Computed values

r2SCAN+rVV10 predicts that I6Pb5Te2 (space group C2/m, No. 12) has an avg. NN distance at the Te site (4 neighbors) of 3.086 angstrom.